## unsupported 8-cation-layer HfO2 (001) slab cleaved from the tetragonal P42/nmc phase, (a, b, c) = (3.6, 3.6, 5.2) Å for indexing, 2:1 F-for-O exchange on both faces, 2 O replaced per face per 25 Å² cell
PBEsol on r2SCAN+rVV10 geometries results
remark: not checked against measurements; the film left that phase as it relaxed, and what it became depends on the search
surface excess energy per unit area, averaged over the top and bottom surfaces and referenced to the crystal and free HF and H2O at 0 K: -1.179 J m-2
formation energy relative to bulk monoclinic P21/c and gas-phase HF and H2O at 0 K: -99.0 meV per cation
substitution energy per O replaced with 2 F, relative to the clean slab, with HF as reactant and H2O as by-product (negative if exothermic): -2.083 eV
magnitude of the vacuum potential step across the slab: 0.00 eV

## unsupported 6-cation-layer ZrO2 (001) slab cleaved from the tetragonal P42/nmc phase, indices referred to a 3.6 × 3.6 × 5.2 Å cell, in-plane lattice parameters optimized, as-cut areas used, clean surfaces
r2SCAN on r2SCAN+rVV10 geometries results
remark: not checked against measurements; the film left that phase as it relaxed, and what it became depends on the search
surface excess energy per unit area relative to the parent crystal, averaged over both sides: 0.997 J m-2
total energy relative to the bulk m-phase (P21/c): 347.8 meV per cation
magnitude of the vacuum potential step across the slab: 0.00 eV

## unsupported 6-cation-layer Hf0.5Zr0.5O2 (001) slab cleaved from the tetragonal P42/nmc phase, planes indexed in a 3.6 × 3.6 × 5.2 Å lattice, alternating hafnium and zirconium planes, 2 F replacing oxygen at each of 2 site(s) per 26 Å² per face
r2SCAN+rVV10 results
remark: not checked against measurements; the film left that phase as it relaxed, and what it became depends on the search
surface excess energy per unit area, averaged over the top and bottom surfaces and referenced to the crystal and free HF and H2O at 0 K: -1.293 J m-2
formation energy relative to bulk monoclinic P21/c and gas-phase HF and H2O at 0 K: -250.2 meV per cation
substitution energy per O replaced with 2 F, relative to the clean slab, with HF as reactant and H2O as by-product (negative if exothermic): -2.396 eV
magnitude of the vacuum potential step across the slab: 0.01 eV